DFT results

monoclinic HfHgCu2S3Se (space group #8) | r2SCAN | mean distance between the hafnium site and the 4 closest atoms: 2.435 Å